DFT results

[LDA] Au4SnGe3As4 (P1) (remark: doubtful: it includes the strain energy of another functional's geometry): mixing energy relative to AuSnAs and AuGeAs in the C2 structure = 7.202 meV per atom
[RPA@r2SCAN] ZnHOF (R3m), input geometry with Cm symmetry: ΔHf = -1.8 eV per atom
[HSE06+BSE] SrGeSO6 (P312): exciton binding energy (lowest direct state) = 1.269 eV, n(589 nm) with excitonic effects = 1.820
[WC] Ti2PtNiSi2 (Pmn2_1) (remark: doubtful: it includes the strain energy of another functional's geometry): ΔHf = -1.0 eV per atom
[LDA] LaYTl2Te2S2 (P2/m) (remark: doubtful: it includes the strain energy of another functional's geometry): mixing energy relative to LaYTl2S4 and LaYTl2Te4 in the P2/m structure = 83.67 meV per atom
[PBEsol+DMFT] Ir5Ni (P4/mmm): largest local d moment surviving at long times in the paramagnet = 0.141 μ_B, instantaneous d-shell moment (maximum over sites) = 1.065 μ_B, mass enhancement factor = 1.107
[GFN1-xTB (tight binding)] HfSi3C4 (R3m): theoretical lowest direct band-gap energy E_dir = 1.377 eV
[PBEsol] CsAgC2 (C2/m) (remark: doubtful: it relaxed to a cell whose proportions differ from the given one's by over 8%): average volume per atom = 29 A^3/atom
[r2SCAN+SOC] TiNbWCu (Pmmm): N(E) within ~0.2 eV of EF = 0.835 states/eV per atom, average vF = 3.589 10⁵ m/s
[PET-MAD-S 1.6+D3(BJ) (machine-learned potential)] BeZn2Te3 (P3m1), at 1 GPa (remark: without LO-TO splitting): highest phonon wavenumber at q = 0 (without LO–TO splitting) = 472 1/cm
[rev-vdW-DF2] ZnIn4As4S (R3m), cell parameters taken from ZnIn4P4S: theoretical electronic band gap = 0.0 eV
[PET-OMat-S (machine-learned potential)] V2Pd (Fd-3m): Debye temperature from elastic constants = 402.8 K